{"formula": "Pt5AuP", "sg": "P4/mmm", "xc": "PET-OMat-S (machine-learned potential)", "remark": "without LO-TO splitting", "ω_max(Γ) [1/cm]": 310}
{"formula": "C20H10N2", "sg": "P-1", "case": "at a pressure of 3 GPa", "xc": "rVV10", "remark": "without LO-TO splitting", "ω_max(Γ) [1/cm]": 3175}